compound  symmetry  system  method  remark  result
GeNi2Sc2  Immm, #71  (010) in-plane biaxial strain of +3%, no out-of-plane cell relaxation  r2SCAN  -  average nearest-neighbour interatomic distance 2.547 Å; min. Ni–1NN distance 2.389 Å; longest Ni–X distance (X = first-shell neighbor) 2.860 Å
double perovskite La2LiNbO6  -  (001) in-plane biaxial strain of +1%, no out-of-plane cell relaxation  r2SCAN  -  average nearest-neighbour interatomic distance 2.091 Å; min. Nb–1NN distance 1.989 Å; longest Nb–X distance (X = first-shell neighbor) 2.003 Å
GaAl2As3  C2221  on the lattice of GaAl2P3  r2SCAN  -  average nearest-neighbour interatomic distance 2.366 Å; mean As-site bond distance (CN = 4) 2.367 Å
Co2GeSn2  P-3m1, #164  in the unit cell of Co2Al2Ge  r2SCAN  -  average nearest-neighbour interatomic distance 2.402 Å; mean Sn-site bond distance (CN = 11) 2.642 Å
Ru5Ti3  P-6m2, #187  in the unit cell of Mo3Ru5  r2SCAN  -  average nearest-neighbour interatomic distance 2.660 Å; mean Ti-site bond distance (CN = 12) 2.734 Å
Ga3PSb2  P3m1, #156  in the unit cell of Ga3PAs2  r2SCAN  -  average nearest-neighbour interatomic distance 2.376 Å; mean Sb-site bond distance (CN = 4) 2.474 Å
Cd2P2Sr  P-3m1, #164  in the unit cell of CaCd2P2  r2SCAN  -  average nearest-neighbour interatomic distance 2.692 Å; mean Sr-site bond distance (CN = 6) 3.042 Å
CGeMo2  R3m, #160  in the unit cell of V2CGe  r2SCAN  -  average nearest-neighbour interatomic distance 2.194 Å; mean Mo-site bond distance (CN = 3) 2.073 Å
ordered Mo0.5W0.5N  P-6m2, #187  in the unit cell of ZrWN2  r2SCAN  -  average nearest-neighbour interatomic distance 2.107 Å; mean Mo-site bond distance (CN = 5) 2.149 Å
Cl2FK  P4/mmm, #123  in the unit cell of RbCl2F  r2SCAN  -  average nearest-neighbour interatomic distance 2.338 Å; mean K-site bond distance (CN = 4) 2.793 Å
CsF6GaSn  P1, #1  -  PBEsol  doubtful  average nearest-neighbour interatomic distance 2.056 Å; min. F–1NN distance 1.846 Å
SrAg3Ga2  P6/mmm  on the lattice of SrPt3Ga2  r2SCAN  -  average nearest-neighbour interatomic distance 2.686 Å; mean Ag-site bond distance (CN = 8) 2.701 Å
MgCu2VTe4  I-42m  on the lattice of MgCu2SnTe4  r2SCAN  -  average nearest-neighbour interatomic distance 2.668 Å; mean V-site bond distance (CN = 4) 2.647 Å
Ir2Y3Zn  P4/mmm, #123  in the unit cell of Y3Ir2Au  r2SCAN  -  average nearest-neighbour interatomic distance 2.976 Å; mean Zn-site bond distance (CN = 14) 3.274 Å
CGe2Pb2Sn  I-4m2, #119  shear strain of +5.4% between the [001] and [110] directions  r2SCAN  -  average nearest-neighbour interatomic distance 2.508 Å; min. C–1NN distance 2.408 Å; longest C–X distance (X = first-shell neighbor) 2.436 Å
Ir5Pt3  P4/mmm, #123  in the unit cell of Ir5Rh3  r2SCAN  -  average nearest-neighbour interatomic distance 2.669 Å; mean Pt-site bond distance (CN = 12) 2.724 Å
tetrafluoromethane phase II  -  under 4 GPa  HSE06+D3  -  average nearest-neighbour interatomic distance 1.322 Å; min. F–1NN distance 1.322 Å; longest F–X distance (X = first-shell neighbor) 1.322 Å
ordered Ga1.5Al0.5AsBi  Pmm2, #25  in the unit cell of Ga3AlAs2Sb2  r2SCAN  -  average nearest-neighbour interatomic distance 2.517 Å; mean Bi-site bond distance (CN = 4) 2.649 Å
Ag2LiLuP2  P-3m1, #164  in the unit cell of LiLaAg2P2  HSE06  -  average nearest-neighbour interatomic distance 2.675 Å; mean Lu-site bond distance (CN = 6) 2.951 Å
Cd5S4Se2Sn  P-3m1, #164  in the unit cell of Pb5SnS4Se2  r2SCAN  -  average nearest-neighbour interatomic distance 2.990 Å; mean Cd-site bond distance (CN = 6) 2.992 Å
rutile stannic oxide  P42/mnm, #136  (110) in-plane biaxial strain of +3.6%, no out-of-plane cell relaxation  r2SCAN  -  average nearest-neighbour interatomic distance 2.102 Å; min. O–1NN distance 2.076 Å; longest O–X distance (X = first-shell neighbor) 2.147 Å
TlBiSTe  R3m  on the lattice of KBiSTe  HSE06  -  average nearest-neighbour interatomic distance 3.012 Å; mean Tl-site bond distance (CN = 6) 3.388 Å
AlAuCu2  Pmmm, #47  in the unit cell of AuCu2Zn  r2SCAN  -  average nearest-neighbour interatomic distance 2.591 Å; mean Al-site bond distance (CN = 12) 2.644 Å
Zn3PI3  Pm  -3.6% uniaxial strain along [100], other dimensions held  r2SCAN  -  average nearest-neighbour interatomic distance 2.455 Å; min. Zn–1NN distance 2.276 Å; longest Zn–X distance (X = first-shell neighbor) 2.303 Å